formula  space group  case  functional  remark  result
monoclinic Hg4Zn3Te7  Cm  In_Hg defect (site 4 of 4), site fraction 1/12  optB88-vdW  doubtful: it includes the strain energy of another functional's geometry  substitutional energy -0.13 eV
Pt5Pd7  Cm  Ag substituting for Pd (site 4 of 7), 1 in 21  hybrid DFT (HSE06)  -  density of electronic states g(E) within roughly 0.4 eV on either side of the Fermi level 1.119 states/eV per atom
orthorhombic LuScO3(100)  Pnma  5.6 Å slab  hybrid DFT (HSE06)  -  surface energy σ 1.42 J m⁻²
cubic Mg6GaO8  Fm-3m  neutral V_Mg defect, 30-site supercell  DFT (LDA)  -  density of electronic states g(E) within roughly 0.4 eV on either side of the Fermi level 0.751 states/eV per atom
WRu4Al3  I4/mmm  neutral Al-on-W antisite, 32-atom cell  hybrid DFT (HSE06)  -  density of electronic states g(E) within roughly 0.4 eV on either side of the Fermi level 0.333 states/eV per atom
orthorhombic CrRh5(010)  Cmmm  11.2 Å slab  DFT (r2SCAN)  -  average distance from each atom to its closest neighbor 2.618 Å; z_max − z_min of the slab's atomic positions 9.296 Å; separation of the closest pair of atoms 2.589 Å
orthorhombic ScIrGa2  Cmcm  -  DFT (r2SCAN)  -  length of lattice vector a 4.191 Å; b lattice parameter 9.643 Å; c-axis length 6.617 Å; mass density 9.355 g/cm^3; average distance from each atom to its closest neighbor 2.593 Å; separation of the closest pair of atoms 2.536 Å
monoclinic RuCo2NiAl4  C2  Mn_Ru defect, site fraction 1/4  DFT (r2SCAN)  -  length of lattice vector a 5.767 Å; b lattice parameter 11.44 Å; c-axis length 2.915 Å
B2 GdAl  Pm-3m  (110) surface, 7.6 Å film  MACE-MPA-0 (machine-learned potential)  -  surface energy σ 1.02 J m⁻²
trigonal SrYPt2P2  P-3m1  As_P defect, site fraction 1/8  DFT-PBEsol  -  density of electronic states g(E) within roughly 0.4 eV on either side of the Fermi level 0.355 states/eV per atom
Y8GaGe3Te4  R-3m  neutral Y vacancy (next to 3 Ge and 3 Te), 32-atom cell  hybrid DFT (HSE06)  -  density of electronic states g(E) within roughly 0.4 eV on either side of the Fermi level 0.425 states/eV per atom
cubic MgMnRhPt(110)  F-43m  6.5 Å slab  DFT (LDA)  -  work function 4.68 eV